- clean TiN(100) surface, bis(cyclopentadienyl)dihydridomolybdenum adsorbed on a full inhibitor layer of acetylacetone (enol) (bound by Hacac → C5H7O2* + ½ H2; 3.4 per nm²), less one molecule per cell,, lateral cell area: 1.78 nm²: r2SCAN+rVV10 (remark: not checked against measurements) molecular adsorption energy (negative if bound) -0.53 eV
- bare Cu(111), TaCl5 adsorbed on a full inhibitor layer of butanethiol (bound by BuSH → C4H9S* + ½ H2; 6.1 per nm²), less one molecule per cell,, 1.48 nm² cell: optB88-vdW//r2SCAN+rVV10 (remark: not checked against measurements) molecular adsorption energy (negative if bound) -0.91 eV
- bare W(110), HfI4 adsorbed on a full inhibitor layer of acetylacetone (enol) (bound by Hacac → C5H7O2* + ½ H2; 2.7 per nm²), 1.48 nm² cell: r2SCAN+rVV10 (remark: not checked against measurements) molecular adsorption energy (negative if bound) -0.57 eV
- amorphous SiO$_2$ with 4.1 OH/nm², MoCl5 adsorbed on a full inhibitor layer of 2,2,6,6-tetramethyl-3,5-heptanedione (enol) (bound by Hthd + OH* → C11H19O2* + H2O; 1.4 per nm²), less one molecule per cell,, lateral cell area: 1.45 nm²: HSE06-D3(BJ)//r2SCAN+rVV10 (remark: not checked against measurements; one patch of a glass that a learned potential made; the slab has a lower form) molecular adsorption energy (negative if bound) -1.30 eV
- amorphous HfO$_2$ with 6.7 OH/nm², N,N-dimethylaniline adsorbed, lateral cell area: 1.19 nm²: HSE06-D3(BJ)//r2SCAN+rVV10 (remark: not checked against measurements; one patch of a glass that a learned potential made) molecular adsorption energy (negative if bound) -1.33 eV
- clean (110) surface of molybdenum, CF3C2H4SH adsorbed, lateral cell area: 1.12 nm²: rev-vdW-DF2//r2SCAN+rVV10 (remark: this method missed its lab check on desorption) molecular adsorption energy (negative if bound) -1.71 eV
- Si(100)-(2×1), with one H on each dimer atom, (cyclopentadienyl)trimethoxohafnium adsorbed, 1.18 nm² cell: rev-vdW-DF2//r2SCAN+rVV10 (remark: not checked against measurements) molecular adsorption energy (negative if bound) -0.52 eV
- bare Ru(0001), HfCl4 adsorbed on a full inhibitor layer of iodoethane (bound by EtI → C2H4* + I* + ½ H2; 2.5 per nm²), 1.57 nm² cell: r2SCAN+rVV10 (remark: not checked against measurements; the inhibitors move aside, over an unknown barrier) molecular adsorption energy (negative if bound) -0.58 eV
- a-Si$_3$N$_4$ with an areal density of 4.3 per nm² for NH$_2$ and 4.3 per nm² for NH, MoO2Cl2 adsorbed on a full inhibitor layer of pivalic acid (bound by tBuCOOH + NH2* → C5H9O2* + NH3; 3.4 per nm²), lateral cell area: 1.16 nm²: rev-vdW-DF2//r2SCAN+rVV10 (remark: not checked against measurements; one patch of a glass that a learned potential made; the slab has a lower form) molecular adsorption energy (negative if bound) -0.28 eV
- amorphous Al$_2$O$_3$ with 7.2 OH/nm², WCl5 adsorbed on a full inhibitor layer of bis(dimethylamino)dimethylsilane (bound by SiMe2(NMe2)2 + H* → SiC4H12N* + C2H7N; 1.8 per nm²), lateral cell area: 1.11 nm²: rev-vdW-DF2//r2SCAN+rVV10 (remark: not checked against measurements; it binds more strongly between the inhibitors; one patch of a glass that a learned potential made; the slab has a lower form) molecular adsorption energy (negative if bound) -0.80 eV
- clean (0001) surface of cobalt, bis(cyclopentadienyl)cobalt adsorbed on a full inhibitor layer of acetylacetone (enol) (bound by Hacac → C5H7O2* + ½ H2; 2.7 per nm²), lateral cell area: 1.47 nm²: rev-vdW-DF2//r2SCAN+rVV10 (remark: not checked against measurements) molecular adsorption energy (negative if bound) -0.59 eV
- hydroxylated ($\bar{1}$11) surface of monoclinic ZrO$_2$, with 4.5 bridging OH groups per nm², Mo(CO)6 adsorbed, lateral cell area: 1.33 nm²: rev-vdW-DF2//r2SCAN+rVV10 (remark: not checked against measurements) molecular adsorption energy (negative if bound) -0.51 eV
- model ruthenium native oxide, disordered RuO$_2$ on Ru(0001), OH density 3.8 per nm², aniline adsorbed, lateral cell area: 1.57 nm²: r2SCAN+rVV10 (remark: not checked against measurements; one patch of a glass that a learned potential made) molecular adsorption energy (negative if bound) -1.90 eV
- amorphous TiO$_2$ with 4.1 OH/nm², HfCl4 adsorbed on a full inhibitor layer of ethanol (bound by EtOH + OH* → C2H5O* + H2O; 4.1 per nm²), less one molecule per cell,, lateral cell area: 1.46 nm²: ωB97M-V//r2SCAN+rVV10 (remark: not checked against measurements; includes a rearrangement of the surface; one patch of a glass that a learned potential made) molecular adsorption energy (negative if bound) -2.21 eV
- amorphous WO3 with 4.1 OH per nm² (a model of tungsten's native oxide), tetrakis(dimethylamido)hafnium adsorbed on a full inhibitor layer of bis(dimethylamino)dimethylsilane (bound by SiMe2(NMe2)2 + 2 H* → SiC4H13N* + C2H7N; 2.0 per nm²), less one molecule per cell,, 1.46 nm² cell: r2SCAN+rVV10 (remark: not checked against measurements; one patch of a glass that a learned potential made) molecular adsorption energy (negative if bound) -0.95 eV
- bare C54-TiSi$_2$(001) slab, bis(2,4-dimethylpentadienyl)ruthenium adsorbed, lateral cell area: 1.57 nm²: optB88-vdW//r2SCAN+rVV10 (remark: not checked against measurements; crowded by its periodic images; includes a rearrangement of the surface; the adsorbed molecule has a nearly broken bond; the slab has a lower form) molecular adsorption energy (negative if bound) -3.57 eV